Simulation summary

1. low-density non-crystalline InGaZnO4 (mass density 5.24 g/cm³), O atom (bonded to 3 In; 1.97 Å from the defect) at an O vacancy (charge +2; the missing O was bonded to 3 In and 1 Zn; nearest metals In at 2.4 Å, In at 2.6 Å, Zn at 2.8 Å, In at 3.2 Å and Zn at 3.3 Å): DFT (r2SCAN) (remark: not checked against measurements; a learned potential made the glass; includes a lasting rearrangement of the glass; without the cell's charged background, about 0.2 eV higher per unit of positive charge; with the core hole its sign may differ) initial-state O 1s core-level shift (CLS) from the mean O binding energy in the defect-free film -0.11 eV, defect-induced initial-state shift in the O 1s binding energy of the same atom 0.06 eV